Calculated properties

Ta-Fe-Pd compound TaFe<sub>2</sub>Pd<sub>9</sub> (space group #123) by r²SCAN => density of states at the Fermi level 0.26 per eV per atom
Ac<sub>3</sub>FeO<sub>6</sub> (actinium iron oxide) (space group #36) by HSE => largest sphere-integrated Fe moment magnitude 3.78 Bohr magnetons, largest sphere-integrated O moment magnitude 0.20 Bohr magnetons
Sr-Zn-Ga-Sn compound SrZnGa<sub>2</sub>Sn (space group #44), Sn-119 Mossbauer data by r²SCAN => isomeric shift of Sn referred to CaSnO<sub>3</sub> or SnO<sub>2</sub> 2.08 mm/s, nuclear quadrupole splitting of Sn 1.11 mm/s, tin electric field gradient (V<sub>zz</sub>) -13.1 ×10²¹ V/m², (V<sub>xx</sub> − V<sub>yy</sub>)/V<sub>zz</sub> at the Sn site 0.36
Mo<sub>2</sub>MnB<sub>2</sub> (molybdenum manganese boride) (space group #127) by r²SCAN => formation enthalpy -0.5 eV per atom
Mg-Ru-Rh-In compound Mg<sub>3</sub>RuRh<sub>2</sub>In<sub>3</sub> (space group #189) by r²SCAN => ⟨V<sub>Bader</sub>⟩(Mg) 6.1 Å3, ⟨V<sub>Bader</sub>⟩(Ru) 22.8 Å3, ⟨V<sub>Bader</sub>⟩(Rh) 27.4 Å3, ⟨V<sub>Bader</sub>⟩(In) 21.5 Å3
Mn2Sn3O8 (space group C2/m) by HSE => theoretical smallest direct band-gap energy E<sub>g</sub>,dir 2.13 eV, theoretical band gap with SOC 2.13 eV
Cs<sub>2</sub>LiVO<sub>4</sub> (cesium lithium vanadium oxide) (space group #36) by r²SCAN => B/G 2.75, speed of longitudinal sound waves 3.37 km/s, shear sound velocity 1.67 km/s, average sound velocity 1.87 km/s, Debye characteristic temperature 209 K, theoretical minimum κ<sub>L</sub> 0.53 W/mK
Sr-Ag-Zn compound Sr<sub>2</sub>AgZn<sub>5</sub> (space group #63) by r²SCAN => CIELAB lightness L* 87, redness (a*) 1, b* 1, C* (CIELAB color) 2